Simulation summary

Formula; Symmetry; System; Method; Result
Hf4GaO8; F-43m; (001)-plane biaxial strain: -1.5%; r2SCAN; volume 14.8 Å³/atom
Sb4SSe3Te2; R3m; -1% biaxial strain in the (0001) plane; rev-vdW-DF2; computed smallest direct gap 0.288 eV
C8H10; Pbca; (100)-plane biaxial strain: -3%; HSEsol; computed band gap 6.89 eV
CsVAs2O7; C2; +4.5% biaxial strain in the (010) plane; HSE06; computed band gap 3.33 eV